DFT results

LaCuP (lanthanum copper phosphide) (space group I4₁md, tetragonal)
functional: PBEsol
bulk modulus B0: 104 GPa

VPt (space group P4/mmm), -1% biaxial strain in the (001) plane
functional: MEAM (force field)
E(ε) − E(0): 5.907 meV per atom
half-trace of the in-plane stress tensor (compression negative): -6.249 GPa

Na₂InGaTe₄ (sodium indium gallium telluride) (space group I-42m, tetragonal)
functional: PET-OMat-S (machine-learned potential)
average volume per atom: 37.5 Å3/atom

Pd3Au (space group I4/mmm), at 2 GPa
functional: r2SCAN
lowest zone-center optical phonon frequency (negative if imaginary): 123.6 cm⁻¹

Mg2Hg2Se3Te (space group P3m1), +2% biaxial strain in the (0001) plane
functional: PBEsol
E(ε) − E(0): 5.317 meV per atom
half-trace of the in-plane stress tensor (compression negative): 1.440 GPa

Cr-Pt-Au compound Cr₂PtAu₅ (space group I4/mmm, tetragonal)
functional: PET-OMat-S (machine-learned potential)
average volume per atom: 16.9 Å3/atom

CsYW₂O₈ (cesium yttrium tungsten oxide) (space group P-3m1, trigonal)
functional: r2SCAN
remark: without LO-TO splitting
highest phonon wavenumber at q = 0 (without LO–TO splitting): 1003 cm⁻¹

Hf2VCN2 (space group Cm)
functional: PBEsol
remark: doubtful
electron-phonon coupling constant λ: 1.163
electron mean free path λ (300 K): 0.943 nm

WMoGe₄ (tungsten molybdenum germanide) (space group C2/m, monoclinic)
functional: HSE03
average volume per atom: 14.9 Å3/atom

D019 Ti₃In (space group P6₃/mmc, hexagonal)
functional: vdW-DF
remark: doubtful: it includes the strain energy of another functional's geometry
formation energy per atom: -0.06 eV per atom

FeNiP (iron nickel phosphide) (space group P-62m, hexagonal), +1.8% shear deformation between [11-20] and [0001]
functional: r2SCAN
lowest zone-center optical phonon frequency (negative if imaginary): 120.8 cm⁻¹

InSnSb₂ (indium tin antimonide) (space group Cmmm, orthorhombic), lattice parameters set to AuSnSb₂ values
functional: HISS
remark: doubtful
average Fermi velocity: 9.702 10⁵ m/s

Ge₃Si (space group P-6m2, hexagonal)
functional: optB86b-vdW
remark: doubtful: it includes the strain energy of another functional's geometry
formation energy per atom: 0.03 eV per atom

cinnabar (mercuric sulfide) (space group P3₂21, trigonal), biaxial ε∥ = -1.6%, (11-20) plane
functional: rVV10
calculated E_gap: 1.09 eV
measured: unstrained HgS (hexagonal, P3121): band gap = 2.0 eV (300 K)

Co₄Al₃Ge (cobalt aluminum germanide) (space group Pmmm, orthorhombic)
functional: r²SCAN+rVV10
magnetization M: 0.23 Bohr magnetons per atom

Sc-Cu compound ScCu₃ (space group Fm-3m, cubic)
functional: PBEsol
average DOS within approximately ±0.2 eV of the Fermi level: 0.637 states/eV per atom
average Fermi velocity: 5.149 10⁵ m/s